Computed values

Within HSE06+D3, sulfur [C2/c] (under +4.5% shear between [010] and [001]) is found to have a computed band gap of 2.91 eV. Experiment gives unstrained S (Fddd) a band gap of 2.5 eV.